DFT results

1. indium gallium zinc oxide (#10), nearest-neighbor Vac$_\text{O}$–Ga$_\text{Zn}$ pair, cation-ordered structure, O site coordinated by 3 In + 1 Zn, average distance 2.12 Å, total magnetic moment 1 μB for q = +2 and 0 μB for q = +1, metastable configuration for q = +1: DD-r²SCAN + one-dimensional multiphonon theory with HSE06 coupling (remark: one charge is never the lowest (negative U); the pair isn't bound at some charges; one vibration describes it poorly; from an extrapolated curve; near or past the s-wave limit, so it only shows fast capture; such values missed their lab check badly, and real capture can be far faster) σ$_{n}$(T = 300 K) for direct multiphonon capture of an electron at a defect of charge +2 4.6e-12 cm²
2. one adsorbed Mo atom on a (111)-oriented Ir substrate compressed by 3% along both in-plane directions: r²SCAN+rVV10 (remark: this method missed its lab check on metal adatoms) ΔE$_{ads}$ from the free atom (negative = exothermic) -4.353 eV
3. SrTiO$_{3}$ (perovskite, 4 f.u. cell, 1 Ba in place of Sr), (001) film clamped to the lattice of SrMoO3, space group Pmm2, pseudocubic axes a ≤ b: DFT-PBEsol (remark: not checked against measurements; for one orientation of the dopants; the cell is polar, so this may be a frozen ferroelectric's response; its symmetry isn't settled; omits the quantum motion that keeps real SrTiO3 non-polar; includes local shifts around the defects) ionic polarisation (point-charge model, formal valences) 20.7 μC/cm²
4. (111)-oriented CoSi$_{2}$ with a bare surface ending in the atomic planes Si, Co, Si, surface Si atom (bonded to 3 Co and 3 Si, and to C of the adsorbate; level with the adsorbate-free surface's top heavy atom) beside reacted ZnEt2 (split into C2H5Zn (on Co and Si) and C2H5 (on Si)), θ = 0.91 nm⁻²: r²SCAN+rVV10 (remark: other products may be lower) shortest Si-Co bond distance 2.33 angstrom, maximum bond distance r$_{max}$(Si–Co) 2.35 angstrom, length of the shortest silicon–silicon bond 2.58 angstrom, maximum bond distance r$_{max}$(Si–Si) 2.60 angstrom, silicon–carbon bond distance to the adsorbate 1.91 angstrom
5. Y/Ta-substituted TiO$_{2}$ with the α-PbO$_{2}$ crystal structure (1 Ti-site Y and 1 Ti-site Ta per 16 f.u.), lowest-energy configuration found, zero stress: HSE06 on r²SCAN+rVV10 geometries (remark: the same calculation in r2SCAN+rVV10 missed its lab check; the rutile cell can't hold a distortion that may lower it; these methods wrongly put other TiO2 phases below rutile; the α-PbO2-type cell's phonons weren't tested) E$_{rel}$ (rutile reference) -32.9 meV per formula unit
6. aqueous-phase [SnF$_{3}$(OH)$_{2}$(H$_{2}$O)]−, singlet state, octahedral geometry: B3LYP-D4/C-PCM with no outer waters minimum Sn–F bond length 2.013 angstrom, greatest distance from Sn to a bonded F atom 2.028 angstrom, length of the Sn–O(H) bond 2.016 angstrom, Sn–OH2 bond length 2.290 angstrom
7. Sc-substituted polar orthorhombic ZrO$_{2}$ with Sc on 6.25% of cation sites and 1.56% of the O sites vacant to compensate it, (001)-oriented film at +2% epitaxial strain, biaxial, one Zr$_{30}$Sc$_{2}$O$_{63}$ special quasirandom structure, uniform switching through the Pbcm phase, oxygen ions passing through the cation planes: DFT (LDA) (remark: not checked against measurements) energy barrier to polarisation reversal, ΔE$_{b}$ 129.5 meV per formula unit, total energy change on polarization reversal with the dopant configuration frozen 1.6 meV per formula unit, spontaneous polarization P$_{s}$ (half the switched charge along c) 67.2 μC/cm²
8. defect complex of an oxygen vacancy and an added sulfur atom near the a-SiO$_{2}$/a-InGaZnO$_{4}$ heterointerface (model 2), depth in a-SiO$_{2}$ = 5.7 Å, relative to interface 1: DFT-HSE06 (remark: one site in one model; not checked against measurements) dissociation energy for release of a free S atom, defect charge q = +1 in both initial and final states 3.79 eV, dissociation energy for release of a free S atom, defect charge q = 0 in both initial and final states 3.53 eV, binding energy of S relative to a free S atom (positive if bound), Fermi level at the VBM of amorphous InGaZnO$_{4}$ 0.87 eV, dissociation energy for release of a free S atom, E$_{F}$ at midgap of a-InGaZnO$_{4}$ 2.86 eV, energy released on binding a free S atom, with the Fermi level at the conduction-band minimum of amorphous InGaZnO$_{4}$ 3.53 eV
9. AlN(0001), with NH2 on three in four of the top Al atoms and NH3 on the rest, reaction NH2* + AcOH → OAc* + NH3 (AcOH = acetic acid), 1.00 nm² cell: optB88-vdW//r²SCAN+rVV10 (remark: not checked against measurements; the polar slab has an unscreened field) energy of the adsorbed products relative to the separated reactants -0.96 eV, overall reaction energy, separated reactants to separated products -0.66 eV, E$_{des}$ of the gaseous product 0.30 eV
10. N at the coincidence interface of Cu(111) with O-terminated α-quartz SiO2(0001), one solute atom per 0.66 nm², matched at 4:1 surface cells, rotated by 0°, SiO2 strained by 2.8% and 2.8%: DFT-PBEsol (remark: not checked against measurements; an idealized interface, with no sites tried inside the SiO2) segregation energy from interstitial solution in bulk copper to the energetically most favourable site (negative if bound) -0.40 eV
11. bare RuAl(110), Cl atom (in Cl2Sn; bonded to Sn) of reacted SnCl4 (split into Cl2Sn (on Ru) and 2 × Cl (on Al and Ru)), coverage 1.00 per nm²: r²SCAN ΔSCF on r²SCAN+rVV10 geometries (remark: not checked against measurements; other products may be lower; a charge-transfer final state, so the main line may lie higher) ΔE$_{B}$(Cl 2p3/2) relative to Sn-bonded Cl in SnCl$_{4}$ gas with the surface's pre-adsorption work function added -3.54 eV, core-hole screening part of the Cl 2p3/2 CLS relative to Cl bonded to Sn in an isolated SnCl$_{4}$ molecule, with the pre-adsorption surface work function added to the binding energy -2.37 eV
12. zb-AlN:Ca,Zr with Ca on 8.33% and Zr on 8.33% of cation sites, unstressed, disorder represented by a single Al$_{40}$Ca$_{4}$Zr$_{4}$N$_{48}$ quasirandom cell: r²SCAN+rVV10 (remark: not checked against measurements) energy referenced to the wurtzite polymorph 62.2 meV per formula unit
13. the gas-phase dissociation GaMe(OiPr) → Ga(OiPr) + CH3: r²SCAN-D4//ωB97X-D3(BJ) (remark: not checked against measurements) 0 K bond dissociation energy 0.91 eV
14. elemental ruthenium (#194), under (10-10)[0001] shear, all other stress components relaxed: DFT-r2SCAN strain along the plane normal under 1.4% shear 0.0 %, strain along the plane normal under 3.5% shear 0.0 %, strain along the plane normal under 7% shear 0.1 %, strain along the plane normal under 10.5% shear 0.2 %, strain along the plane normal under 12.2% shear 0.2 %, strain along the plane normal under 14% shear 0.2 %
15. F$_{2}$ on the Ge(100)-(2×1):Cl surface, one Cl on every dimer atom, 0.78 intact molecules per nm²: r²SCAN+rVV10 (remark: at best metastable, as a reacted form is lower in r2SCAN+rVV10) E$_{def}$,surf 0.00 eV, molecular deformation energy on adsorption 0.01 eV, interaction energy between the distorted adsorbate and distorted surface -0.15 eV, non-local van der Waals contribution to the adsorption energy -0.07 eV, ΔZPE_ads 0.01 eV, highest harmonic ν̃ of the adsorbate 901 cm-1
16. AlI/Mo(110): detailed balance with unit sticking on rev-vdW-DF2 (remark: this method missed its lab check on binding energies) log10 of the desorption rate constant in s⁻¹ at 200 °C -17.3, log10 of the desorption rate constant in s⁻¹ at 300 °C -11.5, log10 of the desorption rate constant in s⁻¹ at 400 °C -7.5
17. 4H-carborundum (#186), point defect W$_\text{i}$, 4H polytype, charge +3, spin 1/2, about Cs symmetry, nucleus: C with 4 Si at 1.77 to 1.90 Å, 4.09 Å from the atom with the most spin, mean of 2 alike: DFT-HSE06 smallest-magnitude principal value of the ¹³C hyperfine tensor 7.36 MHz, principal ¹³C hyperfine coupling constant of intermediate magnitude 7.38 MHz, ¹³C hyperfine tensor eigenvalue with the largest absolute value 12.4 MHz, core spin-polarisation contribution to the ¹³C Fermi contact term -1.47 MHz
18. diamond cubic elemental silicon, nearest-neighbor Au$_\text{Si}$–Al$_\text{Si}$ pair, charge +1, spin 1/2, about Cs symmetry, nucleus: Au with 3 Si at 2.42 to 2.45 Å and 1 Al at 2.56 Å, part of the defect, 2.42 Å from the atom with the most spin: DD-PBE0 on HSE06 geometries atomic spin population (Voronoi partitioning) 0.132 electrons
19. the reaction SiF4* → SiF3* + F* on Si-terminated TaSi2(10-12): rev-vdW-DF2 (remark: not checked against measurements) energy change of the surface reaction, each species adsorbed on its own -0.28 eV
20. solid C13H36Si4 (SMILES C[Si](C)(C)C([Si](C)(C)C)([Si](C)(C)C)[Si](C)(C)C), molecular P213 phase with a 4-formula-unit primitive cell: r²SCAN-D4//rev-vdW-DF2 (remark: the same calculation in rev-vdW-DF2 missed its lab check on differences between like compounds; melting and decomposition are ignored) log10(p$_{vap}$/Pa) at 25 °C -0.4, log10(p$_{vap}$/Pa) at 75 °C 1.9, log10(p$_{vap}$/Pa) at 125 °C 3.6, log10(p$_{vap}$/Pa) at 175 °C 4.9, T$_{subl}$ at p$_{sat}$ = 1 Torr 355 K
21. Re adatom on free-standing 1H-WSe$_{2}$ monolayer with a W monovacancy: RPBE on r²SCAN+rVV10 geometries (remark: the same calculation in r2SCAN+rVV10 missed its lab check) ΔE at the most stable site, relative to an adatom on the defect-free sheet -10.55 eV
22. gas-phase reaction [Lu(NH2)3]2 → 2 Lu(NH2)3: ωB97M(2)//PBE0-D3(BJ) (remark: not checked against measurements) dissociation enthalpy (T = 298 K) 297.1 kJ mol⁻¹
23. bilayer of a-ZrO$_{2}$ on top of a-Al$_{2}$O$_{3}$, O vacancy (charge 0; 3.1 Å into the amorphous Al2O3 from the interface; nearest its centre are Al at 1.4 Å, Al at 1.6 Å and O at 2.4 Å) in a stack: PBEsol on HSE06 geometries (remark: atoms' shifts narrowly missed their lab check; one small model of the interface; includes a wider rearrangement of the stack) initial-state shift in the 2p binding energy of one aluminum atom caused by the defect centered 1.4 Å away -0.21 eV, initial-state shift in the 2p binding energy of one aluminum atom caused by the defect centered 1.6 Å away 0.00 eV, initial-state shift in the 1s binding energy of one oxygen atom caused by the defect centered 2.4 Å away 0.22 eV, defect-induced O 1s BE shift without final-state effects (mean of 2 atoms 2.5 Å from the defect center) 0.14 eV, initial-state shift in the 2p binding energy of one aluminum atom caused by the defect centered 2.5 Å away 0.59 eV, initial-state contribution to the defect-induced O 1s binding-energy shift ΔE$_{B}$ of an individual atom 2.6 Å from the defect center (algebraically lower of 2 distinct shifts at that distance) -0.05 eV
24. third activated complex of the reaction in which H$_{2}$SO$_{4}$ splits the silicon–oxygen bond of Si(OSiH$_{3}$)F$_{2}$-OSiH$_{3}$ (a cluster mimicking SiO$_{2}$) in aqueous solution, 3 further explicit waters, etchant at 1 mol/L, its parts already together, associative path; at this point: Si-O breaks and H transfer: ωB97M-V/SMD//B3LYP-D4 Si-O WBO (bond to leaving group) 0.30, charge of the central Si in Knizia's intrinsic atomic orbital scheme 1.99 e, IAO charge q(O) of the leaving atom -0.84 e
25. gaseous AlMe2Cl⁻, doublet, anion of: chlorodimethylaluminium (DMAC): ωB97X-D3(BJ) r(Al-C) (center to ligand) 2.004 angstrom, Al–Cl separation 2.245 angstrom, C–Al–C angle 112 degrees, θ_C-Al-Cl 106 degrees
26. zinc-blende SiGe (F-43m), interstitial B, an ordered alloy, net spin 0 μB at charge +1 and 1 μB at charge 0, in a metastable form at charge 0: DD-r²SCAN (remark: one charge is never the lowest (negative U); such values missed their lab check) structural relaxation energy of the q = +1 state from the atomic positions of the q = 0 state 0.62 eV, Huang–Rhys factor for lattice relaxation after the charge-state change 0 → +1, evaluated in charge state +1 32, ħΩ (charge +1, +1/0 configuration coordinate) 20 meV, ħΩ (charge 0, +1/0 configuration coordinate) 17 meV
27. product complex (PC) for the ligand exchange MoOF4(g) + AlCl3(g) → MoOClF3(g) + AlCl2F(g), spin multiplicity 1: ωB97X-D3(BJ) (ωB97X-V for some structures) entropy change from the isolated reactants at 298 K and 1 bar -168.7 J/(mol K)
28. bare NiAl (110) substrate, intact adsorbed TiCl4, θ = 1.08 nm⁻²: r²SCAN on r²SCAN+rVV10 geometries work function Φ of the adsorbate/substrate system 4.90 eV
29. single gas-phase pair of neutral In and Os atoms, lowest electronic state found, unrestricted calculation: scalar-relativistic r²SCAN total spin squared ⟨S²⟩ at an interatomic distance of 0.4 Å 3.76, total spin squared ⟨S²⟩ at an interatomic distance of 0.45 Å 1.76, total spin squared ⟨S²⟩ at an interatomic distance of 0.5 Å 3.76, total spin squared ⟨S²⟩ at an interatomic distance of 0.6 Å 0.75, total spin squared ⟨S²⟩ at an interatomic distance of 0.7 Å 0.75, total spin squared ⟨S²⟩ at an interatomic distance of 0.8 Å 0.75
30. SiH$_{3}$N(C(CH$_{3}$)(NCH(CH$_{3}$)$_{2}$))(CH(CH$_{3}$)$_{2}$)* → iPr-amd* + SiH$_{3}$* on Co(0001), iPr-amd: N,N'-diisopropylacetamidinate: rev-vdW-DF2 (remark: not checked against measurements) energy change of the surface reaction, each species adsorbed on its own -2.25 eV
31. amorphous In-Ga-Zn oxide (In:Ga:Zn = 3:1:2), Ga atom (bonded to 4 O; 3.68 Å from the defect) at an O vacancy holding one H (charge -1; as H on metal; the missing O was bonded to 2 In and 1 Ga; nearest metals Ga at 1.8 Å, In at 2.2 Å, In at 2.4 Å, Ga at 3.4 Å and Zn at 3.5 Å): DFT-r2SCAN (remark: not checked against measurements; a learned potential made the glass; it may ionize in a larger cell; metals trap two of the electrons, and in HSE06 such forms are almost never as stable as charge +1; without the cell's charged background, about 0.2 eV higher per unit of positive charge; with the core hole its sign may differ) initial-state Ga 1s binding energy relative to the average for gallium in the defect-free film -0.21 eV, initial-state Ga 1s core-level binding energy shift relative to the same atom in the defect-free structure -0.38 eV
32. Mo_ad on free-standing ML h-BN: r²SCAN+rVV10 (remark: the electrons may not be bound; the conduction band edge is a weakly bound state; such values missed their lab check) (0/-) thermodynamic transition level below the conduction band edge -0.03 eV